Calculated properties

Si(100)-(2×1), with one F on each dimer atom, etch step (*Si)2(*SiF)Si• + NF3(g) → (*Si)2(*SiF)SiF + NF2(g) (the dangling bond taking F from NF3), 1.18 nm² cell
functional: HSE06-D3(BJ)//r2SCAN+rVV10 with a CCSD(T) cluster correction
remark: not checked against measurements
adsorption energy before reaction (negative if bound): -0.13 eV
reaction energy (from the separated reactants to the separated products): -3.24 eV
reaction energy (from the separated reactants to the adsorbed products, before desorption): -3.34 eV
desorption energy of the gaseous product: 0.10 eV

AlN(10-10), with one NH2 on each top Al and one H on each top N, reaction N-H* + SiMe3(NMe2) → N-SiMe3* + HNMe2 (first ligand exchange), 0.93 nm² cell
functional: ωB97M-V//r2SCAN+rVV10
remark: not checked against measurements
adsorption energy before reaction (negative if bound): -0.63 eV
reaction energy (from the separated reactants to the separated products): -0.28 eV
reaction energy (from the separated reactants to the adsorbed products, before desorption): -0.71 eV
desorption energy of the gaseous product: 0.43 eV

amorphous SiO2 (4.1 OH/nm²), etch step (*O)3SiF + H(g) → (*O)2SiF• + *OH (H• breaking the Si-O back bond, from the O side), reactant-state bonds at one Si centre: r(Si–F) = 1.58 Å, r(Si–O) = 1.60/1.61/1.63 Å, cell area = 1.45 nm²
functional: ωB97M-V//r2SCAN+rVV10 with a CCSD(T) cluster correction
remark: not checked against measurements; one patch of a glass that a learned potential made; one site of one small amorphous model; the reference surface relaxed to a lower form; the surface is metastable, as it has a lower form
adsorption energy before reaction (negative if bound): 0.00 eV
reaction energy (from the separated reactants to the product): -0.10 eV

Si(001) 2×1 surface, H-terminated away from the reaction site, with one C atom immediately beneath the site, reaction Si2H6(g) → SiH3* + SiH3* (dissociative adsorption) at the two atoms of one dimer (bare Si and bare Si), 2.36 nm² surface cell
functional: HSE06-D3(BJ)//r2SCAN+rVV10 with a CCSD(T) cluster correction
remark: not checked against measurements
adsorption energy before reaction (negative if bound): -0.53 eV
reaction energy (from the separated reactants to the product): -2.80 eV

Si0.5Ge0.5(100)-(2×1), with one H on each dimer atom, etch step (*Ge)(*GeH)(*Si)Si(OH) + H2O(g) → (*GeH)(*Si)Si(OH)2 + *GeH (H2O breaking the Si-Ge back bond), at the Si that starts bonded to O at 1.66, Si at 2.36, Ge at 2.40 and Ge at 2.47 Å, whose 2.40 Å bond breaks, 1.22 nm² cell
functional: RPBE//r2SCAN+rVV10
remark: not checked against measurements; one random arrangement of the alloy
adsorption energy before reaction (negative if bound): -0.15 eV
reaction energy (from the separated reactants to the product): 0.36 eV
reaction energy (from the separated reactants to the product, at the best site found): 0.33 eV

a-Si3N4 (NH2 areal density = 4.3 nm⁻², NH areal density = 4.3 nm⁻²), etch step (*N)2SiF2 + H2O(g) → (*N)SiF2(OH) + *NH (H2O breaking the Si-N back bond; once the site has reacted with 1 HF), at the silicon atom that originally has 1.59 and 1.60 Å Si-F bonds and 1.72 and 1.73 Å Si-N bonds, losing the 1.72 Å bond, 1.16 nm² per cell
functional: r2SCAN+rVV10
remark: not checked against measurements; one patch of a glass that a learned potential made; one site of one small amorphous model; the surface is metastable, as it has a lower form
adsorption energy before reaction (negative if bound): -0.67 eV
reaction energy (from the separated reactants to the product, at the best site found): -1.35 eV

bare surface of amorphous InGaZnO4, reaction NH3 → NH2* + H* (dissociative adsorption), 1.16 nm² supercell
functional: HSE06-D3(BJ)//r2SCAN+rVV10
remark: not checked against measurements; one patch of a glass that a learned potential made
adsorption energy before reaction (negative if bound): -1.60 eV
reaction energy (from the separated reactants to the product): -1.40 eV
reaction energy (from the separated reactants to the product, at the best site found): -1.60 eV

hydroxyl-covered α-Al2O3(0001) surface bearing 15.3 bridging OH groups nm⁻², reaction O-H* + HfI4 → O-HfI3* + HI (first ligand exchange), 1.37 nm² surface cell
functional: HSE06-D3(BJ)//r2SCAN+rVV10
remark: not checked against measurements; a more strongly bound state lies off this path
adsorption energy before reaction (negative if bound): -2.89 eV